Calculated properties

Task: estimate the r2SCAN+D3(BJ) result for BiSe2S3F in P1, no. 1.
Answer: formation energy from the elements -0.48 eV atom⁻¹

Task: estimate the SevenNet-l3i5 (machine-learned potential) result for SrPbF6 in R-3, no. 148.
Answer: bulk modulus B_0 12 GPa